{"formula": "orthorhombic IrGe(001)/tetragonal KAgO(110) stack, coincidence cell 2", "xc": "r2SCAN+rVV10", "remark": "this method failed a lab check: work of separation", "work of separation [J/m²]": 0.926}
{"formula": "orthorhombic BiVO4(010)/orthorhombic GeS(001) stack", "xc": "r2SCAN+rVV10", "work of separation [J/m²]": 0.309, "shortest distance across [Å]": 2.76, "interface dipole [eV]": 0.453}
{"formula": "tetragonal InGaAs2(100) [zincblende (110)]/tetragonal AgInS2(101) stack", "xc": "r2SCAN+rVV10", "work of separation [J/m²]": 0.727, "shortest distance across [Å]": 2.29, "interface dipole [eV]": -0.665}
{"formula": "rock-salt NiO(100)/rock-salt LiF(100) stack", "xc": "r2SCAN+rVV10", "work of separation [J/m²]": 1.33, "shortest distance across [Å]": 2.09, "interface dipole [eV]": 0.549}
{"formula": "fcc Pt(110)/tetragonal ZrH2(112) stack, coincidence cell 3", "xc": "r2SCAN+rVV10", "work of separation [J/m²]": 3.88, "shortest distance across [Å]": 2.18, "contact potential [eV]": 2.27}
{"formula": "cubic BaO(100)/cubic ZrO2(110) stack", "xc": "r2SCAN+rVV10", "work of separation [J/m²]": 1.42, "shortest distance across [Å]": 2.04, "interface dipole [eV]": -2.04}
{"formula": "orthorhombic SrV2O6(100)/cubic C(110) stack", "xc": "r2SCAN+rVV10", "work of separation [J/m²]": 0.586, "shortest distance across [Å]": 1.38, "interface dipole [eV]": 0.972}
{"formula": "marcasite-type NiSb2(101)/cubic HfN(100) stack", "xc": "r2SCAN+rVV10", "work of separation [J/m²]": 1.79, "shortest distance across [Å]": 2.86, "contact potential [eV]": 2.55}
{"formula": "tetragonal Sn(100)/orthorhombic PtGe(001) stack", "xc": "r2SCAN+rVV10", "work of separation [J/m²]": 1.48, "shortest distance across [Å]": 2.68, "contact potential [eV]": -0.717}
{"formula": "Fdd2 Sr3As4(110) on P63mc InN(11-20)", "xc": "r2SCAN+rVV10", "work of separation [J/m²]": 1.38, "shortest distance across [Å]": 1.94, "interface dipole [eV]": -0.899}
{"formula": "tetragonal Ni3P(110)/bcc Ta(110) stack", "xc": "r2SCAN+rVV10", "work of separation [J/m²]": 4.19, "shortest distance across [Å]": 2.42, "contact potential [eV]": -0.0662}
{"formula": "TiSi2(010) [Cmcm]/cubic RuGe(100) stack", "xc": "r2SCAN+rVV10", "remark": "this method failed a lab check: work of separation", "work of separation [J/m²]": 3.60}
{"formula": "orthorhombic SrZrO3(001)/cubic RbBr(110) stack", "xc": "r2SCAN+rVV10", "work of separation [J/m²]": 0.618, "shortest distance across [Å]": 2.65, "interface dipole [eV]": 1.80}
{"formula": "cubic CuCl(110)/rhombohedral LaAlO3(11-20) stack", "xc": "r2SCAN+rVV10", "work of separation [J/m²]": 1.07, "shortest distance across [Å]": 1.85, "interface dipole [eV]": 0.512}
{"formula": "Im-3m W(100) on I4/mmm OsAl2(001)", "xc": "r2SCAN+rVV10", "remark": "this method failed a lab check: work of separation", "work of separation [J/m²]": 5.92}
{"formula": "fcc Al(111)/rhombohedral InF3(0001) stack", "xc": "r2SCAN+rVV10", "remark": "this method failed a lab check: work of separation", "work of separation [J/m²]": 1.00}